DFT results

r2SCAN+rVV10 run on α-cristobalite SiO₂(101) with 4.9 Q³ silanols/nm², C atom (in a molecule with no bond to the surface; bonded to 3 H and C; one of 6 alike) of intact adsorbed 2,2,6,6-tetramethyl-3,5-heptanedione (enol), coverage 0.61 per nm² finished: interatomic distance between bonded C and H atoms = 1.09 Å, length of the C–C bond = 1.54 Å, height h above the top non-H atom of the adsorbate-free slab = 1.6 Å